Computed values

## CaPdP2O7 (space group Imma)
r²SCAN + SOC results
spin splitting of the valence band: 0.00 meV
coefficient α of the SOC-induced valence-band spin splitting: 0.00 eV Å
conduction-band spin splitting: 0.00 meV
spin-splitting strength α in the conduction band: 0.00 eV Å

## Cl6 Cu2 Hg1 Rb2 (space group C2/m)
r²SCAN + SOC results
spin splitting of the valence band: 0.00 meV
coefficient α of the SOC-induced valence-band spin splitting: 0.00 eV Å
conduction-band spin splitting: 0.00 meV
spin-splitting strength α in the conduction band: 0.00 eV Å

## Ac1 C2 Li1 O6 (space group C2/c)
r²SCAN + SOC results
spin splitting of the valence band: 0.00 meV
coefficient α of the SOC-induced valence-band spin splitting: 0.00 eV Å
conduction-band spin splitting: 0.00 meV
spin-splitting strength α in the conduction band: 0.00 eV Å

## N8 Sr3 Th3 U1 (space group R-3m)
r²SCAN + SOC results
spin splitting of the valence band: 0.00 meV
coefficient α of the SOC-induced valence-band spin splitting: 0.00 eV Å
conduction-band spin splitting: 0.00 meV
spin-splitting strength α in the conduction band: 0.00 eV Å

## osmium disilicide (space group Cmce)
r²SCAN + SOC results
spin splitting of the valence band: 0.00 meV
coefficient α of the SOC-induced valence-band spin splitting: 0.00 eV Å
conduction-band spin splitting: 0.00 meV
spin-splitting strength α in the conduction band: 0.00 eV Å

## Ca1 H3 Pt1 (space group C2/c)
r²SCAN + SOC results
spin splitting of the valence band: 0.00 meV
coefficient α of the SOC-induced valence-band spin splitting: 0.00 eV Å
conduction-band spin splitting: 0.00 meV
spin-splitting strength α in the conduction band: 0.00 eV Å

## aluminum monoselenide (space group P-6m2)
r²SCAN + SOC results
spin splitting of the valence band: 0.00 meV
conduction-band spin splitting: 0.00 meV

## Ba2 F2 O1 (space group Ibam)
r²SCAN + SOC results
spin splitting of the valence band: 0.00 meV
coefficient α of the SOC-induced valence-band spin splitting: 0.00 eV Å
conduction-band spin splitting: 0.00 meV
spin-splitting strength α in the conduction band: 0.00 eV Å

## AgTaF6 (space group P-31c)
r²SCAN + SOC results
spin splitting of the valence band: 0.00 meV
coefficient α of the SOC-induced valence-band spin splitting: 0.00 eV Å
conduction-band spin splitting: 0.00 meV
spin-splitting strength α in the conduction band: 0.00 eV Å

## cadmium phosphorus triselenide (space group C2/m)
r²SCAN + SOC results
spin splitting of the valence band: 0.00 meV
coefficient α of the SOC-induced valence-band spin splitting: 0.00 eV Å
conduction-band spin splitting: 0.00 meV
spin-splitting strength α in the conduction band: 0.00 eV Å

## Cu1 Na5 O4 (space group P4/nmm)
r²SCAN + SOC results
spin splitting of the valence band: 0.00 meV
coefficient α of the SOC-induced valence-band spin splitting: 0.00 eV Å
conduction-band spin splitting: 0.00 meV
spin-splitting strength α in the conduction band: 0.00 eV Å

## Au2 S3 Sn1 (space group Cmc2_1)
r²SCAN + SOC results
spin splitting of the valence band: 0.00 meV
conduction-band spin splitting: 5 meV